DFT results

formula; symmetry; functional; result
Rb2Ga2O7B2; P2_1/c, monoclinic; r²SCAN; "E_hull 0.0 meV/atom; E_coh 5.36 eV per atom; ρ_calc 3.73 g/cm³"
C10H20N2O6; P21/c; HSE06; "calculated minimum vertical gap between the valence and conduction bands 5.38 eV; calculated E_gap with SO coupling 5.38 eV"
Pt2Y3Si3; Cmcm, orthorhombic; r²SCAN; mean ε2 over 800–2500 nm (interband only, no Drude term) 26
Ti6BN3; P2_1/m, monoclinic; r²SCAN; mean ε2 over 800–2500 nm (interband only, no Drude term) 36
CsZnCmS3; Cmcm; r2SCAN+rVV10; "shortest Zn–S bond length 2.30 Å; nearest-neighbour distance d(Cm–S) 2.79 Å; shortest Cs–S bond length 3.51 Å"
Ga3RhY2; Cm, monoclinic; r²SCAN; "Y 4d electron count per atom (filled states) 2.0; centre of gravity of the occupied Y 4d states with respect to the Fermi energy -2.39 eV; Rh 4d electron count per atom (filled states) 8.4; centre of gravity of the occupied Rh 4d states with respect to the Fermi energy -2.39 eV; Ga 4s electron count per atom (filled states) 1.1; centre of gravity of the occupied Ga 4s states with respect to the Fermi energy -6.75 eV"
VMn; Pm-3m; r²SCAN; density of states at the Fermi energy 0.62 per eV per atom
Ca3La2N4; C2/m; r²SCAN; "La 5d electron count per atom (filled states) 2.0; occupied La 5d band center relative to the valence band maximum -2.40 eV; La 4f electron count per atom (filled states) 0.2; occupied La 4f band center relative to the valence band maximum -1.27 eV; N 2p electron count per atom (filled states) 4.3; occupied N 2p band center relative to the valence band maximum -1.20 eV"
GaPdY; P-6m2, hexagonal; r²SCAN; "reflection dip wavelength λ_dip 400 nm; reflectance at the local minimum of the reflection spectrum 28 %"
PtAg3Cl2F6; C2/m, monoclinic; r²SCAN; "N_4d(E_F) of Ag in states/(eV·Ag atom) 0.90; N_5d(E_F) of Pt in states/(eV·Pt atom) 0.35; N_3p(E_F) of Cl in states/(eV·Cl atom) 0.81; N_2p(E_F) of F in states/(eV·F atom) 0.14"
ScRh3; P63/mmc; r²SCAN; "small-sphere absorption in water over the 400–700 nm range 12 μm²/μm³; small-sphere absorption in water over the 700–1350 nm range 3.7 μm²/μm³"
GdLaO2Cl2; P4mm, tetragonal; r²SCAN; volume per atom 19 Å³ per atom